Simulation summary

crystal, symmetry, theory, bulk elastic modulus [GPa]
SrMg2O3, Immm, r2SCAN+rVV10, 126
BaTiHO2, P63/mmc, r2SCAN meta-GGA, 111
α-Co2P2O7, -, r2SCAN+U, 131
MgBe2H6, P21/c, r2SCAN meta-GGA, 19